PBEsol on r2SCAN geometries predicts that Zr impurity in AlOs (Pm-3m) (chemical potentials bounded by the elemental phases or spontaneous vacancy formation, competing compounds not considered) (remark: the same calculation in r2SCAN missed its lab check; this route is in doubt) has an equilibrium Ea for Os-vacancy-assisted diffusion from the ground-state site, Os-rich of 5.33 eV, an equilibrium Ea for Al-vacancy-assisted diffusion from the ground-state site, Os-rich of 6.10 eV, an equilibrium Ea for Os-vacancy-assisted diffusion from the ground-state site, Al-rich of 3.63 eV and an equilibrium Ea for Al-vacancy-assisted diffusion from the ground-state site, Al-rich of 7.22 eV.